DFT results

At the SevenNet-l3i5 (machine-learned potential) level, intermetallic Ta$_5$Ru$_6$Ni in Immm (remark: doubtful: it relaxed to a cell whose proportions differ from the given one's by over 8%) shows a heat of formation of -0.34 eV/atom. At the vdW-DF3-opt2 level, Sr2Pt4Zn3Al in P-4m2 (remark: doubtful: it includes the strain energy of another functional's geometry) shows a heat of formation of -0.76 eV/atom. At the HSE06 level, intermetallic Au$_2$AgSn$_4$ in R-3m (remark: doubtful: it includes the strain energy of another functional's geometry) shows a heat of formation of -0.05 eV/atom. According to MACE-MPA-0 (machine-learned potential), the tantalum niobium vanadium nitride Ta$_3$Nb$_2$VN$_3$ in Cm has a heat of formation of -0.87 eV/atom. According to HSE06, perovskite RuYO$_3$ (remark: doubtful: it includes the strain energy of another functional's geometry) has a heat of formation of -2.36 eV/atom. According to r2SCAN+D4, BiSb$_3$SeTe$_5$ in Cm (remark: doubtful: it includes the strain energy of another functional's geometry) has a heat of formation of -0.19 eV/atom. According to r2SCAN+rVV10, C54 titanium digermanide in Fddd (remark: doubtful: it includes the strain energy of another functional's geometry) has a heat of formation of -0.42 eV/atom. At the PBEsol level, LiRhSe2 in P-3m1 shows a heat of formation of -0.76 eV/atom. According to r2SCAN+SOC, the palladium gold tin antimonide PdAuSn$_6$Sb$_2$ in C2 (remark: doubtful: it includes the strain energy of another functional's geometry) has a heat of formation of -0.05 eV/atom. According to PBEsol, intermetallic InPd$_4$Bi$_3$ in Imm2 has a heat of formation of -0.34 eV/atom. According to r2SCAN+SOC, the hafnium zirconium niobium silicide HfZrNb$_2$Si$_2$ in I4mm (remark: doubtful: it includes the strain energy of another functional's geometry) has a heat of formation of -0.78 eV/atom. At the r2SCAN+rVV10 level, V$_2$MgO$_2$F$_8$ in C2/m shows a heat of formation of -3.14 eV/atom. At the PET-MAD-S 1.6+D3(BJ) (machine-learned potential) level, GeTeSe in P21/c shows a heat of formation of -0.16 eV/atom. At the SevenNet-0 (machine-learned potential) level, the scandium zirconium nitride ScZr$_2$N$_3$ in P-3m1 shows a heat of formation of -1.82 eV/atom. At the rev-vdW-DF2 level, the indium gallium sulfide InGaS$_3$ in Cmc2$_1$ shows a heat of formation of -0.73 eV/atom. According to WC, the yttrium vanadium oxide Y$_2$VO$_5$ in C2/c (remark: doubtful: it includes the strain energy of another functional's geometry) has a heat of formation of -3.28 eV/atom. At the TM level, TiPdGe in P63mc (remark: doubtful: it includes the strain energy of another functional's geometry) shows a heat of formation of -0.68 eV/atom. According to MACE-MPA-0 (machine-learned potential), intermetallic CoRu$_3$Ag$_6$Cu$_6$ in Pm has a heat of formation of 0.29 eV/atom. According to r2SCAN+rVV10, the francium cadmium iodide FrCdI$_3$ in C2/m has a heat of formation of -1.37 eV/atom. According to r2SCAN, Sn$_2$GeSi$_3$C$_2$ in Pm has a heat of formation of 0.60 eV/atom. According to PET-MAD-S 1.6+D3(BJ) (machine-learned potential), a sheet of TaMo3ReS10 in Cm (1 layer) has a heat of formation of -0.93 eV/atom. At the BEEF-vdW level, intermetallic MgSc$_3$In in Cmcm (remark: doubtful: it includes the strain energy of another functional's geometry) shows a heat of formation of -0.21 eV/atom. According to PBEsol, the sodium thallium iodide Na$_3$TlI$_4$ in Cmmm has a heat of formation of -1.25 eV/atom. According to LDA, the cesium potassium thallium selenide CsKTl$_2$Se$_4$ in I422 has a heat of formation of -0.75 eV/atom. According to r2SCAN, A15 trichromium silicide has a heat of formation of -0.15 eV/atom. In experiments on it, the formation enthalpy is -140 kJ/mol (298 K). At the rev-vdW-DF2 level, Bi$_2$As$_2$Se$_4$TeS in P2/m shows a heat of formation of -0.20 eV/atom. At the r2SCAN level, the strontium phosphide Sr$_2$P in R-3m shows a heat of formation of -1.02 eV/atom. At the HSE06 level, CuCdGaS3 in Cm shows a heat of formation of -0.71 eV/atom. According to PBEsol, SnMgGe$_2$O$_7$ in C2 has a heat of formation of -1.91 eV/atom. According to BEEF-vdW, intermetallic Nb$_5$WMo$_4$ in P4/mmm (remark: doubtful: it includes the strain energy of another functional's geometry) has a heat of formation of -0.11 eV/atom. According to LDA, intermetallic V$_4$Co$_3$Os in Im-3m has a heat of formation of -0.11 eV/atom. According to r2SCAN+rVV10, Cs2NaMnH6 in P-3m1 has a heat of formation of -0.25 eV/atom.